First-principles data

r2SCAN gives tetragonal Zr₄CN (I4₁md) an atomic volume of 16.6 A^3/atom.
r2SCAN+rVV10 predicts that tetragonal Cu₁₆Mg₈Sn₇RuTe₃₂ (I4̄2m) has a B0 of 51 GPa.
r2SCAN gives the (001) face of tetragonal yttrium titanium oxysulfide (Y₂Ti₂O₅S₂) (I4/mmm) a semilocal ionisation potential IP = E_vac − EV of 6.53 eV.
r2SCAN+rVV10 gives the (01-12) surface of Y2(CN2)3 (R-3c) an electron affinity (semilocal DFT) of 2.18 eV and a semilocal ionisation potential IP = E_vac − EV of 6.55 eV.